DFT results

* Σ59 (7-13)[11-2] symmetric tilt grain boundary in rock-salt MgO: r2SCAN meta-GGA shortest Mg-Mg distance 2.69 Å, minimum interatomic distance between Mg and O 1.80 Å, shortest O-O distance 2.75 Å